DFT results

## Ir(CH2CHCH2)3 on Ir(211)
optB88-vdW//rev-vdW-DF2 results
remark: the same calculation in rev-vdW-DF2 missed its lab check
adsorption energy (negative values indicate binding): -5.32 eV
formation energy with Ir(s), CH4(g) and H2(g) as reference states: 5.37 eV

## SF6-adsorbed hydroxylated m-HfO2 (-111) surface, 2.3 bridging and 2.3 terminal OH groups/nm², coverage 0.76 per nm², intact
ωB97M-V//r2SCAN+rVV10 results
remark: not checked against measurements
E_ads (negative for stable adsorption): -0.44 eV

## RuO4 on H-terminated Si0.5Ge0.5(100)-(2×1), with one H per dimer atom, coverage 0.82 per nm², intact
rev-vdW-DF2//r2SCAN+rVV10 results
remark: not checked against measurements; the gap nearly closes, so it's sensitive to the cell and method; one random arrangement of the alloy; at best metastable, as a reacted form is lower in r2SCAN+rVV10; a bond of the surface opens
E_ads (negative for stable adsorption): -2.86 eV

## HfCl4 adsorbed on bare Ta(110), coverage 0.81 per nm², intact
r2SCAN+rVV10 results
remark: this method missed its lab check; partly dissociated, with a bond stretched by over 18%
E_ads (negative for stable adsorption): -3.45 eV